DFT results

With harmonic transition-state theory on r2SCAN+rVV10//rev-vdW-DF2, we obtain for the reaction Ti(CH3)CpCl2* → TiCpCl2* + CH3* on Al-terminated γ-TiAl(110) (remark: the same calculation in rev-vdW-DF2 missed its lab check on barriers; the barrier may be far too high, as the path may not begin at the reactant's lowest pose; DFT didn't follow the whole path; the slab's lower magnetic state isn't used) a 200 °C forward rate constant, log10(k/s⁻¹) of 6.1, a 300 °C forward rate constant, log10(k/s⁻¹) of 7.3 and a 400 °C forward rate constant, log10(k/s⁻¹) of 8.1.